DFT results

A15 Nb3Pt (space group Pm-3n) (r2SCAN structure) was studied in r2SCAN meta-GGA (remark: the lattice has imaginary phonons at 295 K in one or more functionals), where its resistivity–mean free path product, constant-λ approximation equals 13.8 ×10⁻¹⁶ Ω m². Within LAK, orthorhombic Ca3Tl5 (space group #63) (at the r2SCAN equilibrium geometry, lattice constants ordered b < a < c) is found to have a product of bulk resistivity and electron mean free path for current along a, with constant mean free path of 26.5 ×10⁻¹⁶ Ω m², a ρλ along the b axis at constant λ of 29.3 ×10⁻¹⁶ Ω m², a resistivity–mean free path product for transport along c, constant-λ approximation of 25.0 ×10⁻¹⁶ Ω m² and a constant-mean-free-path ρλ (harmonic mean over the three principal axes) of 26.8 ×10⁻¹⁶ Ω m². Within LAK, cubic YPt2 (space group #227) (structure optimized with r2SCAN) is found to have a resistivity–mean free path product, constant-λ approximation of 17.6 ×10⁻¹⁶ Ω m². hexagonal YAgSi (space group #189) (structure optimized with r2SCAN) was studied in r2SCAN meta-GGA, where its product of bulk resistivity and electron mean free path for current along a, with constant mean free path equals 149 ×10⁻¹⁶ Ω m², its resistivity–mean free path product for transport along c, constant-λ approximation equals 59.6 ×10⁻¹⁶ Ω m² and its constant-mean-free-path ρλ (harmonic mean over the three principal axes) equals 99.4 ×10⁻¹⁶ Ω m². Within DFT (PBEsol), B11 ZrAg (structure optimized with r2SCAN) is found to have a product of bulk resistivity and electron mean free path for current along a, with constant mean free path of 11.9 ×10⁻¹⁶ Ω m², a resistivity–mean free path product for transport along c, constant-λ approximation of 15.9 ×10⁻¹⁶ Ω m² and a constant-mean-free-path ρλ (harmonic mean over the three principal axes) of 13.0 ×10⁻¹⁶ Ω m². rhombohedral ordered Mg0.75Hg0.25 (space group #155) (structure optimized with r2SCAN) was studied in HSE06 hybrid DFT, where its product of bulk resistivity and electron mean free path for current along a, with constant mean free path equals 16.5 ×10⁻¹⁶ Ω m², its resistivity–mean free path product for transport along c, constant-λ approximation equals 17.7 ×10⁻¹⁶ Ω m² and its constant-mean-free-path ρλ (harmonic mean over the three principal axes) equals 16.9 ×10⁻¹⁶ Ω m². Within DFT (PBEsol), cubic Ag2ScAl (space group #225) (structure optimized with r2SCAN) is found to have a resistivity–mean free path product, constant-λ approximation of 13.7 ×10⁻¹⁶ Ω m². Within HSE06 hybrid DFT, rhombohedral Y2Rh3Ge (space group #166) (remark: not checked against measurements) is found to have a product of bulk resistivity and electron mean free path for current along a, with constant mean free path of 20.8 ×10⁻¹⁶ Ω m², a resistivity–mean free path product for transport along c, constant-λ approximation of 8.26 ×10⁻¹⁶ Ω m² and a direction-averaged ρ₀λ product (constant mean free path approximation) of 13.8 ×10⁻¹⁶ Ω m². rock-salt tin arsenide (structure optimized with r2SCAN) was studied in DFT (PBEsol), where its resistivity–mean free path product, constant-λ approximation equals 9.45 ×10⁻¹⁶ Ω m². Rh5Si3 (space group Pbam) (r2SCAN structure, axes c < a < b) was studied in LAK, where its product of bulk resistivity and electron mean free path for current along a, with constant mean free path equals 16.4 ×10⁻¹⁶ Ω m², its ρλ along the b axis at constant λ equals 27.5 ×10⁻¹⁶ Ω m², its resistivity–mean free path product for transport along c, constant-λ approximation equals 16.1 ×10⁻¹⁶ Ω m² and its constant-mean-free-path ρλ (harmonic mean over the three principal axes) equals 18.8 ×10⁻¹⁶ Ω m². Within r2SCAN+SOC, BaAg2As2 (space group I4/mmm) (r2SCAN structure) is found to have a product of bulk resistivity and electron mean free path for current along a, with constant mean free path of 51.1 ×10⁻¹⁶ Ω m², a resistivity–mean free path product for transport along c, constant-λ approximation of 26.9 ×10⁻¹⁶ Ω m² and a constant-mean-free-path ρλ (harmonic mean over the three principal axes) of 39.3 ×10⁻¹⁶ Ω m². Within r2SCAN meta-GGA, alpha-V3S (structure optimized with r2SCAN) is found to have a product of bulk resistivity and electron mean free path for current along a, with constant mean free path of 26.0 ×10⁻¹⁶ Ω m², a resistivity–mean free path product for transport along c, constant-λ approximation of 15.5 ×10⁻¹⁶ Ω m² and a constant-mean-free-path ρλ (harmonic mean over the three principal axes) of 21.2 ×10⁻¹⁶ Ω m². Sc3As2 (space group Pnma) (r2SCAN structure, axes b < a < c) was studied in HSE06 hybrid DFT, where its product of bulk resistivity and electron mean free path for current along a, with constant mean free path equals 81.9 ×10⁻¹⁶ Ω m², its ρλ along the b axis at constant λ equals 16.7 ×10⁻¹⁶ Ω m², its resistivity–mean free path product for transport along c, constant-λ approximation equals 56.6 ×10⁻¹⁶ Ω m² and its constant-mean-free-path ρλ (harmonic mean over the three principal axes) equals 33.4 ×10⁻¹⁶ Ω m². orthorhombic SrPdIn (space group #62) (at the r2SCAN equilibrium geometry, lattice constants ordered b < a < c) was studied in r2SCAN+SOC, where its product of bulk resistivity and electron mean free path for current along a, with constant mean free path equals 24.8 ×10⁻¹⁶ Ω m², its ρλ along the b axis at constant λ equals 12.0 ×10⁻¹⁶ Ω m², its resistivity–mean free path product for transport along c, constant-λ approximation equals 33.6 ×10⁻¹⁶ Ω m² and its constant-mean-free-path ρλ (harmonic mean over the three principal axes) equals 19.6 ×10⁻¹⁶ Ω m². orthorhombic LiIr3 (space group #44) (at the r2SCAN equilibrium geometry, lattice constants ordered a < c < b) was studied in DFT (PBEsol), where its product of bulk resistivity and electron mean free path for current along a, with constant mean free path equals 5.54 ×10⁻¹⁶ Ω m², its ρλ along the b axis at constant λ equals 10.7 ×10⁻¹⁶ Ω m², its resistivity–mean free path product for transport along c, constant-λ approximation equals 8.56 ×10⁻¹⁶ Ω m² and its constant-mean-free-path ρλ (harmonic mean over the three principal axes) equals 7.69 ×10⁻¹⁶ Ω m². Within LAK, orthorhombic YAu3 (space group #59) (at the r2SCAN equilibrium geometry, lattice constants ordered a < c < b) is found to have a product of bulk resistivity and electron mean free path for current along a, with constant mean free path of 18.1 ×10⁻¹⁶ Ω m², a ρλ along the b axis at constant λ of 15.6 ×10⁻¹⁶ Ω m², a resistivity–mean free path product for transport along c, constant-λ approximation of 20.3 ×10⁻¹⁶ Ω m² and a constant-mean-free-path ρλ (harmonic mean over the three principal axes) of 17.8 ×10⁻¹⁶ Ω m². Within DFT (PBEsol), hexagonal LuCuSn (space group #194) (structure optimized with r2SCAN) is found to have a product of bulk resistivity and electron mean free path for current along a, with constant mean free path of 18.4 ×10⁻¹⁶ Ω m², a resistivity–mean free path product for transport along c, constant-λ approximation of 32.8 ×10⁻¹⁶ Ω m² and a constant-mean-free-path ρλ (harmonic mean over the three principal axes) of 21.6 ×10⁻¹⁶ Ω m². CsCl-type OsAl (structure optimized with r2SCAN) was studied in HSE06 hybrid DFT, where its resistivity–mean free path product, constant-λ approximation equals 5.63 ×10⁻¹⁶ Ω m². Within r2SCAN meta-GGA, hexagonal La5RuPb3 (space group #193) (structure optimized with r2SCAN) is found to have a product of bulk resistivity and electron mean free path for current along a, with constant mean free path of 65.7 ×10⁻¹⁶ Ω m², a resistivity–mean free path product for transport along c, constant-λ approximation of 21.3 ×10⁻¹⁶ Ω m² and a constant-mean-free-path ρλ (harmonic mean over the three principal axes) of 38.7 ×10⁻¹⁶ Ω m². β-strontium disilicide (space group #141) (structure optimized with r2SCAN) was studied in DFT (PBEsol), where its product of bulk resistivity and electron mean free path for current along a, with constant mean free path equals 21.3 ×10⁻¹⁶ Ω m², its resistivity–mean free path product for transport along c, constant-λ approximation equals 33.5 ×10⁻¹⁶ Ω m² and its constant-mean-free-path ρλ (harmonic mean over the three principal axes) equals 24.3 ×10⁻¹⁶ Ω m². orthorhombic LuNiGa4 (space group #63) (at the r2SCAN equilibrium geometry, lattice constants ordered a < c < b) was studied in DFT (PBEsol), where its product of bulk resistivity and electron mean free path for current along a, with constant mean free path equals 12.1 ×10⁻¹⁶ Ω m², its ρλ along the b axis at constant λ equals 25.2 ×10⁻¹⁶ Ω m², its resistivity–mean free path product for transport along c, constant-λ approximation equals 14.8 ×10⁻¹⁶ Ω m² and its constant-mean-free-path ρλ (harmonic mean over the three principal axes) equals 15.8 ×10⁻¹⁶ Ω m². Within DFT (PBEsol), orthorhombic NiP (nickel monophosphide) (space group #61) (at the r2SCAN equilibrium geometry, lattice constants ordered a < c < b) is found to have a product of bulk resistivity and electron mean free path for current along a, with constant mean free path of 26.1 ×10⁻¹⁶ Ω m², a ρλ along the b axis at constant λ of 20.5 ×10⁻¹⁶ Ω m², a resistivity–mean free path product for transport along c, constant-λ approximation of 26.0 ×10⁻¹⁶ Ω m² and a constant-mean-free-path ρλ (harmonic mean over the three principal axes) of 23.9 ×10⁻¹⁶ Ω m². trigonal CoTe2 (cobalt ditelluride) (space group #164) (structure optimized with r2SCAN) was studied in LAK (remark: without dispersion, so weakly bound layers or chains may lie too far apart), where its product of bulk resistivity and electron mean free path for current along a, with constant mean free path equals 12.9 ×10⁻¹⁶ Ω m², its resistivity–mean free path product for transport along c, constant-λ approximation equals 31.8 ×10⁻¹⁶ Ω m² and its constant-mean-free-path ρλ (harmonic mean over the three principal axes) equals 16.1 ×10⁻¹⁶ Ω m². Within HSE06 hybrid DFT, cubic LiAg2Ge (space group #225) (remark: not checked against measurements) is found to have a resistivity–mean free path product, constant-λ approximation of 11.7 ×10⁻¹⁶ Ω m².